compound; space group; system; theory; result
HfTi3(110) slab; P4/mmm; 4.2 Å film; DFT (PBE); "avg. NN distance r_NN 2.719 Å; slab thickness between the outermost nuclei 2.042 Å; closest atom–atom distance 2.672 Å"
F2NaRb; R-3m; neutral missing F atom, 28-atom cell, from the pure elements; SevenNet-0 (machine-learned potential); formation energy E_f 4.19 eV